When C on Al's site next to C on Al's site in alpha-Al2O3 [R-3c] (charge -4, C1 symmetry, local vibrational mode: the highest of 5, shared by the defect's C and C) is calculated with DFT-r2SCAN (remark: its lab check passed, but had no case like this), the change in harmonic wavenumber when both of the defect's carbon-12 atoms are replaced by carbon-13 is -68.9 cm⁻¹ and the ¹⁶O → ¹⁸O isotope shift of the harmonic frequency for an O atom 1.31 Å from the defect C atom is -3.2 cm⁻¹.
When a native N interstitial complexed with substitutional Si on the Ga site (N_i–Si_Ga) in wurtzite GaN (charge 0, Cs symmetry, local vibrational mode: the 5th highest of 11) is calculated with DFT-r2SCAN (remark: may lie within the host's longitudinal optical band), the ν_harm(¹⁵N) − ν_harm(¹⁴N) for isotopic substitution of the defect N is -0.8 cm⁻¹, the harmonic vibrational frequency shift on substituting ³⁰Si for the defect's ²⁸Si is -2.8 cm⁻¹ and the ν_harm(¹⁵N) − ν_harm(¹⁴N) for substitution of one N at a distance of 1.79 Å from the defect Si is -5.5 cm⁻¹.
We ran DFT-r2SCAN on an O interstitial defect complexed with an O interstitial defect (O_i–O_i) in 4H-SiC [P63mc] (4H polytype, charge 0, Cs symmetry, local vibrational mode: the highest of 4) and found that its harmonic isotopic frequency shift on replacing ¹⁶O with ¹⁸O at both O sites of the defect is -27.3 cm⁻¹ and its Δν_harm (¹²C→¹³C, one C at 1.39 Å from defect O) is -23.3 cm⁻¹.
When interstitial C next to interstitial F in diamond cubic Si [Fd-3m] (charge -1, Cs symmetry, local vibrational mode: the highest of 3 found about its light atoms) is calculated with DFT-r2SCAN (remark: further local modes may be missing), the harmonic isotope shift ν(¹³C) − ν(¹²C) for substitution of the defect C atom is -31.0 cm⁻¹.